{"formula": "La-Au compound La2Au", "sg": "Fm-3m", "xc": "OFR2", "remark": "doubtful", "mean Fermi velocity [10⁵ m/s]": 2.883}
{"formula": "Co-W compound CoW", "sg": "Pm-3m", "case": "on the lattice of CoFe", "xc": "PBEsol", "remark": "doubtful", "mean Fermi velocity [10⁵ m/s]": 4.288}
{"formula": "Hf-Pd compound HfPd", "sg": "P4/nmm", "xc": "WC", "remark": "doubtful", "mean Fermi velocity [10⁵ m/s]": 2.573}
{"formula": "Hf-Cu-Zn compound HfCu2Zn", "sg": "P4/mmm", "xc": "HSE06", "remark": "doubtful", "mean Fermi velocity [10⁵ m/s]": 4.601}
{"formula": "Sc-Rh-Zn compound Sc2RhZn", "sg": "P4/mmm", "xc": "WC", "remark": "doubtful", "mean Fermi velocity [10⁵ m/s]": 3.410}
{"formula": "Pd-Cd compound Pd3Cd", "sg": "Pm-3m", "xc": "HSE06", "remark": "doubtful", "mean Fermi velocity [10⁵ m/s]": 4.205}
{"formula": "Sc-Ru-Pd compound Sc2RuPd", "sg": "P4/mmm", "xc": "HSE06", "remark": "doubtful", "mean Fermi velocity [10⁵ m/s]": 7.027}
{"formula": "Ni2AuSi", "sg": "P4/mmm", "case": "on the lattice of Ni2AuGa", "xc": "SCAN", "mean Fermi velocity [10⁵ m/s]": 3.289}
{"formula": "cadmium lead arsenide CdPbAs2", "sg": "P-4m2", "xc": "LDA", "mean Fermi velocity [10⁵ m/s]": 4.328}
{"formula": "ZrAl2", "sg": "P6/mmm", "xc": "HISS", "remark": "doubtful", "mean Fermi velocity [10⁵ m/s]": 8.042}
{"formula": "Sr-Y-Ga compound SrYGa2", "sg": "Amm2", "xc": "WC", "mean Fermi velocity [10⁵ m/s]": 2.513}
{"formula": "Be-Zn compound BeZn2", "sg": "I4/mmm", "xc": "HSE06", "remark": "doubtful", "mean Fermi velocity [10⁵ m/s]": 12.21}